[harmonic transition-state theory on optB88-vdW//rev-vdW-DF2] CC(O)CO(ads) → CCO(ads) + CO(ads) on Ir(100) (remark: the same calculation in rev-vdW-DF2 missed its lab check on barriers): log10 of the forward rate constant in s⁻¹ (200 °C) = 12.1, log10 of the forward rate constant in s⁻¹ (300 °C) = 12.4, log10 of the forward rate constant in s⁻¹ (400 °C) = 12.5, log10 of the backward rate constant in s⁻¹ (300 °C, per site at unit coverages) = -2.8
[HSE06 on r2SCAN geometries] GaSb [F-43m, no. 216], interstitial O at the Ga core of the 90° Shockley partial, Burgers vector 1/6⟨112⟩, line along ⟨110⟩, glide plane (111), core structure: glide set, with the double-period reconstruction, one defect per 17.3 Å of line (remark: the same calculation in r2SCAN missed its lab check in Si; an electronic state is unsure): binding energy to the dislocation (positive if they attract, Fermi level 0.1 eV above the valence band) = 1.31 eV, binding energy to the dislocation (positive if they attract, Fermi level 0.68 eV above the valence band) = 1.08 eV
[r²SCAN] Al diffusion along the coincidence interface of Ru(0001) with O-terminated α-quartz SiO2(0001), lattices matched 13:4 by surface cells, in-plane rotation 13.9°, SiO2 lattice strained to fit by -0.9% and -0.9% (remark: this method missed its lab check; an idealized interface; may depend on the cell's width): activation energy including any defect formation (along [2-1-10]) = 2.11 eV, activation energy including any defect formation (along [01-10]) = 2.11 eV, activation energy in the easiest direction minus the bulk's = -2.64 eV, activation energy in the easiest direction minus the bulk's, plus the segregation energy = -5.82 eV
[r²SCAN] near-interface O vacancy in GeO2/Ge(111), 0.6 Å from interface 1 in a-GeO2, coordinated by 2 Ge (remark: one site in one model; not converged with the cell's size; the same calculation in HSE06 missed its lab check): effective correlation energy U (charge +1) = -0.97 eV
[harmonic transition-state theory on RPBE//rev-vdW-DF2] bond scission in Mo(CO)6* to give Mo(CO)5* and CO* on a β-Mo2N(001) slab terminated by Mo and N atoms (remark: only an estimate, as no saddle converged): log10 of the forward rate constant in s⁻¹ (200 °C) = 10.1, log10 of the forward rate constant in s⁻¹ (300 °C) = 10.6, log10 of the forward rate constant in s⁻¹ (400 °C) = 10.9, log10 of the backward rate constant in s⁻¹ (300 °C, per site at unit coverages) = -1.4, log10 of the reaction probability per collision from the gas (300 °C) = -0.9
[r2SCAN+rVV10] hydrogenated amorphous silicon (a-Si:H) containing 10% hydrogen (H12Si108 supercell), reaction Si-Si + CH3OH → Si-OCH3 + H-Si of one molecule with one Si-Si bond, avg. over 3 typical bond sites (remark: this method missed its lab check on reaction energies; a learned potential made the glass; some cells of the glass have a lower form; many such bonds gave no path; at some sites the attacked bond doesn't fully break; at some sites the search may have missed a lower form): reaction energy (from the free gas and the empty glass, negative if favourable) = 1.59 eV
[HSE06 on r2SCAN geometries] amorphous In-Ga-Zn oxide (In:Ga:Zn = 2:1:3), Ga atom (bonded to 4 O at 1.82 to 1.87 Å), defect-free, quenched sample 3 (remark: such values missed their lab check; a learned potential made the glass): quadrupole coupling C_Q of ⁷¹Ga = -14.6 MHz
[DD-PBE0 on HSE06 geometries] HfZrO4 [Pc], Y on Hf's site next to interstitial H, polar orthorhombic phase, Hf and Zr in alternate (001) planes, charge +1, spin 1/2, about C1 symmetry, nucleus: O with 2 Zr at 2.11 to 2.16 Å, 1 O at 2.34 Å and 1 Y at 2.38 Å, with the most spin: isotropic ¹⁷O hyperfine coupling a = -46.3 MHz, axial ¹⁷O hyperfine coupling b (A∥ = a + 2b) = -91.8 MHz, quadrupole coupling eQVzz/h of ¹⁷O = -9.94 MHz, net spin on the atom (in its Voronoi cell) = 0.590 electrons
[ωB97M-V/C-PCM//B3LYP-D4] Si–N bond cleavage in the silicon nitride cluster model Si(NH2)2(OH)-NHSiH3 by HF with acetic acid in aqueous solution, 3 extra explicit H2O, [preassociated etchant] = 1 M, associative mechanism (remark: this method missed its lab check): Gibbs energy of the first transition state relative to the separated reactants (Si-F forms, 25 °C) = 7.5 kJ/mol, Gibbs energy of the first intermediate relative to the separated reactants (adduct, 25 °C) = -46.0 kJ/mol, Gibbs energy of the second intermediate relative to the separated reactants (adduct, 25 °C) = -49.2 kJ/mol, Gibbs energy of the third transition state relative to the separated reactants (Si-O forms, 25 °C) = -31.7 kJ/mol
[ωB97M-V//ωB97X-D3(BJ)] gas-phase dissociative ionization e⁻ + AlCl2(iPr-amd) → AlCl(iPr-amd) + Cl⁺ + 2 e⁻, iPr-amd: N,N'-diisopropylacetamidinato (remark: not checked against measurements): thermochemical threshold energy at 0 K = 18.49 eV
[LAK on r2SCAN geometries] In2O3 (amorphous), O atom (bonded to 4 In; 3.04 Å from the defect) at an O vacancy holding one H (charge +1; as H on metal; the missing O was bonded to 4 In; nearest metals In at 1.9 Å, In at 2.2 Å, In at 2.2 Å, In at 2.7 Å and In at 3.4 Å) (remark: such values missed their lab check; a learned potential made the glass): quadrupole coupling C_Q of ¹⁷O = -1.85 MHz
[PBEsol ΔSCF on r2SCAN+rVV10 geometries] clean monoclinic HfO2(-111) surface, Si atom (bonded to 3 Cl and Si, and to O of the surface) of intact adsorbed Si2Cl6, surface concentration Γ = 0.76 nm⁻² (remark: not checked against measurements; at best metastable, as a reacted form is lower): core-level Si 2p3/2 binding-energy shift (relative to Si bonded to 3 Cl and Si in gaseous Si2Cl6) = -1.70 eV
[r²SCAN] non-crystalline In–Ga–Zn oxide with [In]:[Ga]:[Zn] = 1:4:1, Ga atom (bonded to 4 O at 1.82 to 1.86 Å) (the 3rd highest in coupling of 3 such), pristine, quenched model 3 (remark: such values missed their lab check; a learned potential made the glass): quadrupole coupling C_Q of ⁷¹Ga = -7.7 MHz, field-gradient asymmetry η = 0.33
[HISS] single F-for-O substitution in an amorphous oxide with cation composition In:Ga:Zn = 1:3:2, site-averaged (remark: a learned potential made the glass; not checked against measurements; a lower hop is often missed; one hop doesn't show how mobile it is; the sites that gave a value needn't be typical): lowest single-hop barrier (charge +1, F moves to another place) = 1.72 eV
[r²SCAN] amorphous In-Ga mixed oxide with a molar In-to-Ga ratio of 1:1, O atom (bonded to 3 Ga; 3.95 Å from the defect) at an O vacancy (charge +2; the missing O was bonded to 2 In and 2 Ga; nearest metals Ga at 2.0 Å, Ga at 2.1 Å, In at 2.4 Å, In at 2.5 Å and Ga at 3.2 Å) (remark: not checked against measurements; a learned potential made the glass; without the cell's charged background, about 0.2 eV higher per unit of positive charge; with the core hole its sign may differ): initial-state O 1s binding-energy shift (relative to its element's mean in the defect-free film) = 0.42 eV, initial-state O 1s binding-energy shift (relative to the same atom without the defect) = 0.31 eV
[r²SCAN] non-crystalline In–Ga–Zn oxide with [In]:[Ga]:[Zn] = 3:2:1, O atom (bonded to 1 In, 1 Ga and 2 Zn; 3.29 Å from the defect) at an O vacancy holding one H (charge +1; as H on metal; the missing O was bonded to 2 In, 1 Ga and 1 Zn; nearest metals Ga at 1.9 Å, Zn at 2.1 Å, In at 2.3 Å, In at 2.7 Å and In at 3.2 Å) (remark: such values missed their lab check; a learned potential made the glass): quadrupole coupling C_Q of ¹⁷O = 2.06 MHz, field-gradient asymmetry η = 0.39